First-principles data

amorphous InGaZnO4, H atom (neighbours Zn at 1.78 Å (which has 4 O), Zn at 1.84 Å (4 O); nearest O at 2.36 and 2.58 Å) with the most spin in its sphere at an O vacancy holding two H (charge +1; as two H on metals; the missing O was bonded to 2 In, 1 Ga and 1 Zn; nearest metals Ga at 2.1 Å, In at 2.2 Å, Zn at 2.3 Å, In at 2.5 Å and Zn at 3.2 Å) | r²SCAN (remark: a learned potential made the glass; the structure isn't a minimum in HSE06; this form is never the stable one in HSE06) | local s spin magnetization inside the PAW sphere 0.191 electrons
InAs [F-43m], Sn on In's site at the antiphase boundary on (110), after sliding sideways from the ideal structure, charge +1 | PBEsol on r2SCAN geometries (remark: not checked against measurements; the reference site may not be converged) | E$_{seg}$ at the site nearest the fault plane, negative for binding -0.237 eV
amorphous MoO3 with 4.1 OH per nm² (a model of molybdenum's native oxide), tricarbonyl(trimethylenemethane)ruthenium adsorbed on a full inhibitor layer of acetic acid (bound by AcOH + OH* → C2H3O2* + H2O; 4.1 per nm²), 1.46 nm² cell | rev-vdW-DF2//r2SCAN+rVV10 (remark: not checked against measurements; a structure isn't fully relaxed; one patch of a glass that a learned potential made; the reference layer relaxed to a lower form) | E$_{ads}$ of the molecule (negative = bound) -0.46 eV
free pair of neutral bromine and gold atoms, lowest-energy state found, with respect to the isolated atoms | scalar-relativistic r2SCAN (remark: not checked against measurements) | E$_{int}$ at R = 0.8 Å 599.6 eV | E$_{int}$ at R = 0.9 Å 367.1 eV | E$_{int}$ at R = 1 Å 225.8 eV | E$_{int}$ at R = 1.1 Å 140.0 eV | E$_{int}$ at R = 1.2 Å 87.45 eV | E$_{int}$ at R = 1.3 Å 54.63 eV
asymmetric 21.8° grain boundary (1 -5 3)/(1 -17 5) (Σ21) in fcc Rh | GGA-PBEsol (remark: not checked against measurements) | interfacial energy of the grain boundary 1.53 J/m^2
monoclinic HfO2 [P21/c], N on O's site next to interstitial F, charge -1, spin 1/2, on the O site with 3 Hf at a mean 2.08 Å, about C1 symmetry, nucleus: N with 3 Hf at 2.10 to 2.15 Å and 1 F at 2.15 Å, part of the defect and with the most spin | HSE (remark: this charge is never the stable one) | nitrogen-14 hyperfine interaction tensor eigenvalue closest to zero -10.8 MHz | ¹⁴N principal hyperfine coupling constant (middle by magnitude) -11.3 MHz | A(¹⁴N) principal value (largest in magnitude) 102 MHz | core contribution to A$_{iso}$(¹⁴N) -38.3 MHz
transition state for the gas-phase protolysis reaction SiH(CH$_{3}$)$_{3}$ + CH$_{3}$OH → Si(CH$_{3}$)$_{3}$(OCH$_{3}$) + H$_{2}$, on the singlet surface | ωB97X-D3(BJ) | breaking Si–H bond length 1.80 Å | Mayer bond index of the breaking Si···H bond 0.56 | breaking H–O bond length 1.08 Å | Mayer bond index of the breaking H···O bond 0.59 | r(Si–O) for the bond being formed 1.93 Å | MBO of the forming Si–O bond 0.56
the aqueous equilibrium [Al(HSO4)(H2O)5]²⁺ ⇌ [Al(SO4)(H2O)5]⁺ + H⁺, ligand, in any protonation state: sulfate | PBE0-D3(BJ)/SMD//B3LYP-D4 with 12 explicit outer waters (remark: the same calculation in ωB97M-V/SMD missed its lab check; the method's mean absolute error on like measurements is 2.2 log units; a species often fell apart among outer waters) | acid dissociation exponent at 25 °C -4.4
O-vacancy defect with NH added, near the a-HfO$_{2}$/a-In$_{3}$GaZn$_{2}$O$_{8}$ heterointerface, 0.5 Å into the a-In$_{3}$GaZn$_{2}$O$_{8}$ from interface 1 | r²SCAN (remark: one site in one model; a lower structure may be missing; not checked against measurements) | E$_{bind}$ relative to a free NH radical (E$_{F}$ = E$_{V}$ + E$_{g}$/2 in amorphous In$_{3}$GaZn$_{2}$O$_{8}$, positive if exothermic) 4.09 eV
electron-impact fragmentation of WF$_{5}$(NCO) gas into the positive ion WF$_{5}$⁺ and the negative ion NCO⁻ | B2GP-PLYP-D3(BJ)//ωB97X-D3(BJ) (remark: not checked against measurements) | thermochemical threshold at 0 K 9.35 eV
W [Im-3m], Ti on W's site | GGA-PBEsol (remark: this method missed its lab check) | defect relaxation volume -0.7 Å³ | strain derivative of the formation energy under tensile biaxial strain in the (110) plane 16 meV/% | formation energy change per unit tensile strain under [100] uniaxial stress 6 meV/%
α-quartz SiO$_{2}$(0001) terminated by 9.7 geminal silanols per nm², after OH → Cl exchange of 9.7 per nm², removal of one surface atom as SiCl4(g), periodic surface cell, 1.44 nm² in area | rev-vdW-DF2//r2SCAN+rVV10 (remark: not checked against measurements; a rebuilt layer, which a real surface needn't reach; an upper bound) | removal energy at the easiest site found, with any ligands taken from the surface 0.04 eV
monoclinic ZrO$_{2}$, Zr-site vacancy (VZr), charge -1, spin 1/2, about C1 symmetry, nucleus: O with 1 O at 1.31 Å and 1 Zr at 2.75 Å, part of the defect and with the most spin | r2SCAN on HSE06 geometries (remark: the state is in doubt; in a test radical the isotropic part was over 25% off the all-electron value) | Fermi contact hyperfine coupling a$_{iso}$ of ¹⁷O -83.7 MHz | anisotropic ¹⁷O hyperfine coupling constant b (A∥ = a + 2b) -106 MHz
gas-phase ion-pair formation e⁻ + Sb(NMe2) → Sb⁻ + NMe2⁺ + e⁻ | ωB97M-V//ωB97X-D3(BJ) (remark: not checked against measurements; a ground state's spin is unsure; the ion is taken intact, though it has a lower isomer) | thermochemical threshold at 0 K 9.63 eV
OH⁻-induced Si–C bond scission in Si(CH$_{3}$)$_{2}$(OH)–CH$_{3}$ (low-k OSG cluster model) in aqueous solution, adduct-free direct pathway, 1 M etchant, 3 added explicit waters | PBE0-D3(BJ)/SMD//B3LYP-D4 (remark: this method missed its lab check; the change with temperature is unreliable; B3LYP-D4 and ωB97M-V disagree, so the saddle may be misplaced) | base-10 logarithm of the per-bond Eyring rate in s⁻¹ at 80 °C and an etchant concentration of 1 mol L⁻¹ -11.4
gas-phase dissociative ionization e⁻ + GaMe2Br → GaMeBr⁺ + CH3 + 2 e⁻ | ωB97M-V//ωB97X-D3(BJ) (remark: not checked against measurements) | thermochemical threshold at 0 K 10.02 eV
clean Mo(110) vs. amorphous InGaZnO$_{4}$ with 6.9 OH/nm², initial uptake of Mo(CO)6 with no inhibitor, precursor partial pressure 10 Pa | transition-state theory on r2SCAN+rVV10 (no better than guessing on published processes) (remark: this method missed its lab check on sticking probabilities; first steps on ideal surfaces, not a film's selectivity; one patch of a glass that a learned potential made; the slab has a lower form; this approach missed its lab check on selectivity; uptake on Mo(110) may be too high) | log10 of the Mo(110)/InGaZnO$_{4}$ uptake rate ratio at 150 °C 8.7 | log10 of the Mo(110)/InGaZnO$_{4}$ uptake rate ratio at 250 °C 7.9 | log10 of the Mo(110)/InGaZnO$_{4}$ uptake rate ratio at 350 °C 7.2
HfO$_{2}$ in the polar orthorhombic Pca2₁ phase with Y on 6.25% of the cation sublattice, layered by filling adjacent cation planes ⊥ b in turn, and charge-compensating vacancies on 1.56% of O sites, Hf$_{30}$Y$_{2}$O$_{63}$ supercell, cell shape and volume relaxed to zero stress | r2SCAN+rVV10 | cell length a 5.246 Å | b 5.034 Å | lattice constant c 5.069 Å
bare, step-free MnP-type NiSi(001) surface with Si as the terminating layer, terminated with the top layer 0.59 Å above the next ((Ni)) layer, surface cell area 103 Å² | PBEsol + Boltzmann transport (remark: the same calculation in r2SCAN missed its lab check on pure metals; the bare face reconstructs in this cell) | 1 − p, with p the Fuchs specularity parameter (0 for specular reflection) 0.422 | surface-scattering contribution to the resistivity–thickness product per surface, thick-film limit, averaged over current directions 7.33 μΩ cm nm | thickness-normalised excess resistivity Δρ·d for one surface of a thick film, current in the [010] direction 8.67 μΩ cm nm | thickness-normalised excess resistivity Δρ·d for one surface of a thick film, current in the [100] direction 6.01 μΩ cm nm | diffuse scattering fraction 1 - p before relaxation (0 for specular scattering) 0.201 | Δρ·d per surface, thick-film limit, p = 0 17.35 μΩ cm nm
gaseous Ti(C5Me5)(OMe)2⁻, singlet, anion of: dimethoxo(pentamethylcyclopentadienyl)titanium | ωB97X-D3(BJ) (remark: a ground state's spin is unsure; more diffuse functions might bind the anion more; the ion is at best metastable) | shortest center-to-ligand Ti-C distance 2.297 Å | maximum centre-to-ligand Ti–C distance 2.379 Å | centre-to-ligand Ti–O distance 1.889 Å | C5Me5-Ti-O angle 124 degrees | angle O-Ti-O 112 deg
the gas-phase dissociative electron attachment e⁻ + Mo(NtBu)(NMe2)2 → Mo(NMe2)2 + NtBu⁻ | B2GP-PLYP-D3(BJ)//ωB97X-D3(BJ) (remark: not checked against measurements; the double hybrid and the other functionals disagree; a ground state's spin is unsure) | thermochemical threshold at 0 K 4.95 eV
bare TiN(100), reaction [C6H6N]* + Ru(EtCp)2 → EtCp* + [C6H6N]Ru(EtCp)* (Ru(EtCp)2 = bis(ethylcyclopentadienyl)ruthenium) at a full inhibitor layer of aniline (bound by aniline → C6H6N* + ½ H2; 4.5 per nm²), less one molecule per cell,, 1.78 nm² cell, gas at 10 Pa | transition-state theory on rev-vdW-DF2//r2SCAN+rVV10 (remark: not checked against measurements; a lower path may exist; from a constrained structure, not a true saddle; its electronic state is in doubt; with estimated vibrations) | Arrhenius parameter E$_{a}$ for the rate constant from the adsorbed state at 250 °C 5.07 eV | base-10 logarithm of the unimolecular rate constant from the adsorbed state in s⁻¹ at 250 °C -35.4
beta-Si$_{3}$N$_{4}$, Re atom occupying a Si lattice site (ReSi), μ$_{tot}$(q = +1) = 2 μB, μ$_{tot}$(q = 0) = 1 μB | DD-r2SCAN | (+/0) thermodynamic transition level above the valence band edge 2.73 eV | (+/0) thermodynamic transition level below the conduction band edge 4.22 eV
the gas-phase dissociative ionization e⁻ + Ru(C2H4)(CO)3 → Ru(CO)3 + C2H4⁺ + 2 e⁻ | PBE0-D3(BJ)//ωB97X-D3(BJ) (remark: not checked against measurements) | thermochemical threshold at 0 K 11.78 eV